Computed values

| Crystal | Space group | Theory | Remark | Magnetization M [μB/atom] |
|---|---|---|---|---|
| ErCo3Si2 | C2/m | r2SCAN meta-GGA | 4f moments left out | 0.00 |
| V6MoS14 | P63/m | r²SCAN+D4 | the magnetic order is undecided | 0.26 |
| monoclinic BaBiO3 | C2/m, monoclinic | r2SCAN meta-GGA | - | 0.00 |
| Ge(SeO3)2 | Pa-3, cubic | r²SCAN+rVV10 | - | 0.00 |
| Sr4Bi2S7 | R-3m, rhombohedral | HSE06+D3 | - | 0.00 |
| Zr2TeS3 | P-3m1 | r²SCAN+rVV10 | - | 0.00 |
| Tb6Zr6N11 | R-3m, rhombohedral | r2SCAN meta-GGA | 4f moments left out; the magnetic order is undecided | 0.02 |
| Ag2PdCl4 | Pbca, orthorhombic | r²SCAN+rVV10 | - | 0.00 |
| Ra2P2S6 | R-3m, rhombohedral | r²SCAN+rVV10 | - | 0.00 |
| AlCrTi2Ta2O12 | Cmmm, orthorhombic | HSE06 hybrid DFT | - | 0.00 |
| Ni6PtSi | Fm-3m, cubic | r2SCAN meta-GGA | - | 0.44 |
| LiCd12Zn3HTe15 | R3m, rhombohedral | HSEsol | - | 0.00 |